| Compound | Space group | Method | ⟨V_Bader⟩(La) [Å^3] | ⟨V_Bader⟩(Mg) [Å^3] | ⟨V_Bader⟩(Co) [Å^3] | ⟨V_Bader⟩(Al) [Å^3] |
|---|---|---|---|---|---|---|
| AlCoMgLa2 | P4/mmm | r2SCAN | 27.4 | 30.6 | 25.6 | 22.0 |